Computed values

| Crystal | System | Functional | Remark | NQCC C_Q for ¹⁷O [MHz] |
|---|---|---|---|---|
| InGaZnO₄ in a low-density amorphous state at 5.24 g/cm³ | O atom (bonded to 1 In, 1 Ga and 1 Zn; 3.08 Å from the defect) at an O vacancy holding one H (charge -1; as H on metal; the missing O was bonded to 1 Ga and 2 Zn; nearest metals Zn at 1.6 Å, Ga at 1.7 Å, Zn at 2.1 Å, Zn at 2.8 Å and Zn at 3.7 Å) | HSE06 on r2SCAN geometries | such values missed their lab check; a learned potential made the glass; it may ionize in a larger cell; metals trap two of the electrons, and in HSE06 such forms are almost never as stable as charge +1 | 4.58 |